DFT results

FeCa₂O₃Br (P4/nmm), 2D sheet, 2 layers; BEEF-vdW (remark: not the ground state); WF 5.3 eV
CuAu₃Mg₄ (R3̄m), (112̄0) face, 6.8 Å film; HSE06; WF 4.0 eV